crystal  symmetry  system  method  remark  result
Br⁺ fragment ion production via e⁻ + MoOBr3 → MoOBr2 + Br⁺ + 2e⁻ in the gas phase  -  -  PBE0-D3(BJ)//ωB97X-D3(BJ)  not checked against measurements  thermochemical threshold at 0 K 14.53 eV
fcc calcium metal  Fm-3m, #225  structure optimized with r2SCAN  LAK + Boltzmann transport with a constant mean free path  the same calculation in r2SCAN missed its lab check  ordinary Hall effect (OHE) coefficient at 295 K (weak field, negative for electrons) 0.005 ×10⁻¹⁰ m³/C
single Ta atom on freestanding 1H-phase WSe2 monolayer with two Se vacancies on opposite faces at nearest sites  -  -  rev-vdW-DF2 on r2SCAN+rVV10 geometries  the same calculation in r2SCAN+rVV10 missed its lab check  E_sheet + E_free atom − E_sheet+atom at the most stable site 5.98 eV; energy at the top of the pass-through barrier, relative to the atom far from the sheet -3.69 eV; ΔE at the most stable site, relative to an adatom on the defect-free sheet -4.16 eV; energy of the penetration transition state referenced to the adatom on the pristine sheet -1.87 eV
polar orthorhombic HfO2 (space group 29) with a cation-site Ti fraction of 6.25%  -  in-plane lattice fixed to the polar phase's (001) plane at -1% biaxial strain, most stable orientation of this phase, one Hf30Ti2O64 special quasirandom structure  DFT-PBEsol  not checked against measurements  energy relative to the polar orthorhombic Pca2_1 film 0.0 meV per formula unit
La1 Zn4  Cmcm, #63  r2SCAN-relaxed structure, c < a < b  r2SCAN + Boltzmann transport with a constant mean free path  this method missed its lab check; the bands' parts of the mean Hall coefficient nearly cancel, so unequal scattering could change even its sign  Hall carrier density at 295 K from the absolute value of the average Hall coefficient 5.06 ×10²² cm⁻³; Hall mobility per nm of mean free path at 295 K 0.721 cm2/V·s
Si-H scission by HF2⁻ (aq., Si(SiH3)(SnH3)(OH)-H cluster for SiGeSn)  -  direct mechanism with no adduct intermediate, 3 additional explicit waters, etchant concentration 1 mol/L  r2SCAN-D4/SMD//B3LYP-D4  this method missed its lab check; a lower path may exist  activation free energy at 25 °C (largest rise from the reactants or any earlier minimum) 103.3 kJ/mol; log10 of the Eyring rate constant per bond (s⁻¹) at 25 °C and 1 M etchant -5.3
bond scission of adsorbed SiH2Cl that gives SiHCl* and H* on nickel (111)  -  -  harmonic transition-state theory on rev-vdW-DF2  this method missed its lab check on barriers  decadic logarithm of the forward rate coefficient in s⁻¹ at 200 °C 11.3; decadic logarithm of the forward rate coefficient in s⁻¹ at 300 °C 11.6; decadic logarithm of the forward rate coefficient in s⁻¹ at 400 °C 11.9; lg(k_rev/s⁻¹) at 300 °C, site-normalised, unit coverages 10.8
pseudomorphic Ni on Ag(110)  -  -  rev-vdW-DF2  the same calculation in r2SCAN+rVV10 missed its lab check on wetting  film growth energy per atom for ML 1 with unstrained bulk metal as the reference (negative sign = wetting) 1.16 eV; change in surface energy on adding the first monolayer, relative to the bulk metal 1.55 J m-2; energy per atom for the first ML to go subsurface, under the outermost substrate layer -0.20 eV
a-In–Ga–Zn–O with cation ratio In:Ga:Zn = 2:1:2  -  O atom (bonded to 2 In and 2 Zn; 2.93 Å from the defect) at interstitial H (charge +1; as a hydroxyl; nearest metals In at 2.5 Å, In at 2.7 Å, In at 2.8 Å, Zn at 2.8 Å and In at 2.9 Å)  DFT-r2SCAN  not checked against measurements; a learned potential made the glass; includes a lasting rearrangement of the glass; without the cell's charged background, about 0.2 eV higher per unit of positive charge; with the core hole its sign may differ  initial-state O 1s core-level binding energy shift relative to the O average in the defect-free film 0.15 eV; ΔE_B(O 1s, initial state) with respect to the same site in the defect-free cell 0.11 eV
Ru(EtCp)2 adsorbed on bare monoclinic HfO2(-111)  -  adsorbed without dissociation, 0.76/nm²  r2SCAN+rVV10  -  min. d(C–Hf), adsorbate C to surface Hf 2.91 Å; largest-magnitude change in Ru-C bond length on adsorption (signed) 0.033 Å; maximum change in C–C bond length upon adsorption 0.020 Å; largest-magnitude change in C-H bond length on adsorption (signed) 0.011 Å
a-SiOCN containing 11 at.% H (Si40O40N18C10H14 cell)  -  one Ne atom, most stable site in a single supercell, center 2.57 Å from the nearest unperturbed host atom, shortest guest–host distance d(Ne–H) = 2.57 Å, static  r2SCAN+rVV10  the glass is a bond-switching model  atoms-in-molecules (AIM) charge on neon -0.02 e; maximum atomic displacement of the glass 0.02 Å; strain energy stored in the glass 0.00 eV
a-In–Ga–Zn–O with cation ratio In:Ga:Zn = 1:3:2  -  O atom (bonded to 1 In and 2 Ga at 1.82 to 2.14 Å) (the higher in coupling of 2 such), pristine structure from quench run 4  DFT-r2SCAN  such values missed their lab check; a learned potential made the glass  ¹⁷O quadrupole coupling C_Q (eQV_zz/h) 5.18 MHz; EFG asymmetry parameter η 0.24